According to rVV10, ScSbSe3 (P21/m) has an atomic volume of 27 Å³ per atom. According to BEEF-vdW, HfV2SnS8 (Pm) (remark: doubtful: it relaxed to a cell whose proportions differ from the given one's by over 8%) has an atomic volume of 22 Å³ per atom. According to PBEsol+D3(BJ), a neutral native Sr interstitial in SrPb2F6 (Immm) (36-atom supercell, referenced to the pure elements) (remark: doubtful: it includes the strain energy of another functional's geometry) has an E_f of -1.4 eV. According to GGA-PBEsol, a (001)-cut slab of VPd (thickness of about 12 Å, with substitution of the outermost Pd by Ni) has a WF of 5.0 eV. According to r²SCAN, the (110) surface of Mg3La4Y (P4/mmm) (5.4 Å slab) (remark: doubtful) has a density of states N(E) averaged over approximately EF ± 0.2 eV of 1.234 states/eV per atom. At the SevenNet-l3i5 (machine-learned potential) level, Zn-site Hf in wurtzite zinc monosulfide (1 out of 18) shows an energy of substitution of -0.4 eV. At the GGA-PBEsol level, the (111) surface of Co3Ni (Pm-3m) (8.0 Å film) shows a WF of 5.2 eV. At the r²SCAN level, MoTaAs3 (C2/m) shows a density of 9.038 g/cm^3, a mean distance to the closest neighbouring atom of 2.526 Å, a length of lattice vector a of 13.88 Å, a unit-cell edge length b of 3.312 Å, a c of 10.01 Å and a conventional-cell β of 126.8 deg.